Calculated properties

bare NiAl(110), MoCl5 adsorbed on a full inhibitor layer of butanethiol (bound by BuSH → C4H9S* + ½ H2; 6.5 per nm²), less one molecule per cell,, 0.92 nm² cell by r2SCAN+rVV10 (remark: the adsorbed precursor is ionized, so this holds only at about one per cell; the reference layer relaxed to a lower form) -> shortest distance from the molecule's Cl to an inhibitor's H 2.67 Å, height of the precursor's Mo above the undisturbed layer's top heavy atom 1.8 Å, net Bader charge of the adsorbed molecule -0.64 e
clean TiN (100) facet, MoCl5 adsorbed on a full inhibitor layer of 1,2-ethanedithiol (bound by ethanedithiol → C2H5S2* + ½ H2; 3.4 per nm²), in-plane cell area 1.78 nm² by r2SCAN+rVV10 (remark: it binds more strongly between the inhibitors; its electronic state is in doubt; the adsorbed precursor is ionized, so this holds only at about one per cell; the reference layer relaxed to a lower form) -> shortest distance from the molecule's Cl to an inhibitor's H 2.65 Å, height of the precursor's Mo above the undisturbed layer's top heavy atom 2.7 Å, net Bader charge of the adsorbed molecule -0.87 e
pristine W(110), MoCl5 adsorbed on a full inhibitor layer of 1,2-ethanedithiol (bound by ethanedithiol → C2H5S2* + ½ H2; 3.4 per nm²), in-plane cell area 1.48 nm² by r2SCAN+rVV10 (remark: the adsorbed precursor is ionized, so this holds only at about one per cell) -> shortest distance from the molecule's Cl to an inhibitor's H 2.51 Å, height of the precursor's Mo above the undisturbed layer's top heavy atom 2.0 Å, net Bader charge of the adsorbed molecule -0.97 e
pristine Co(0001), MoCl5 adsorbed on a full inhibitor layer of butanal (bound by butanal → C4H7O* + ½ H2; 6.1 per nm²), less one molecule per cell,, in-plane cell area 1.47 nm² by r2SCAN+rVV10 (remark: it binds more strongly between the inhibitors; the adsorbed precursor is ionized, so this holds only at about one per cell; the inhibitors move aside, over an unknown barrier; the reference layer relaxed to a lower form) -> shortest distance from the molecule's Cl to an inhibitor's H 2.61 Å, height of the precursor's Mo above the undisturbed layer's top heavy atom 1.7 Å, net Bader charge of the adsorbed molecule -0.68 e
pristine Cu(111), HfCl4 adsorbed on a full inhibitor layer of phenol (bound by phenol → C6H5O* + ½ H2; 4.7 per nm²), in-plane cell area 1.48 nm² by r2SCAN+rVV10 -> shortest distance from the molecule's Cl to an inhibitor's H 2.99 Å, height of the precursor's Hf above the undisturbed layer's top heavy atom 3.4 Å, net Bader charge of the adsorbed molecule 0.01 e
bare cubic TaN(100), distorted, HfCl4 adsorbed on a full inhibitor layer of butylphosphonic acid (bound by BuPO3H2 → PC4H10O3* + ½ H2; 5.2 per nm²), less one molecule per cell,, 1.54 nm² cell by r2SCAN+rVV10 (remark: the adsorbed precursor has a lower state, perhaps behind a barrier; the ideal slab's distortion is peculiar to this cell; the reference layer relaxed to a lower form) -> shortest distance from the molecule's Cl to an inhibitor's H 2.59 Å, height of the precursor's Hf above the undisturbed layer's top heavy atom 0.6 Å, net Bader charge of the adsorbed molecule -0.09 e
pristine Mo(110), MoCl5 adsorbed on a full inhibitor layer of 1,3-diisopropylimidazol-2-ylidene (bound by IiPr → C9H15N2* + ½ H2; 2.0 per nm²), in-plane cell area 1.54 nm² by r2SCAN+rVV10 (remark: the adsorbed precursor is ionized, so this holds only at about one per cell; the reference layer relaxed to a lower form) -> shortest distance from the molecule's Cl to an inhibitor's H 2.53 Å, height of the precursor's Mo above the undisturbed layer's top heavy atom 1.6 Å, net Bader charge of the adsorbed molecule -0.90 e
β-Si3N4(0001) with 6.0 OH/nm² and 6.0 NH/nm², MoCl5 adsorbed on a full inhibitor layer of bis(dimethylamino)dimethylsilane (bound by SiMe2(NMe2)2 + H* → SiC4H12N* + C2H7N; 2.0 per nm²), in-plane cell area 1.50 nm² by r2SCAN+rVV10 (remark: the slab has a lower form) -> shortest distance from the molecule's Cl to an inhibitor's H 2.63 Å, height of the precursor's Mo above the undisturbed layer's top heavy atom 3.0 Å, net Bader charge of the adsorbed molecule -0.37 e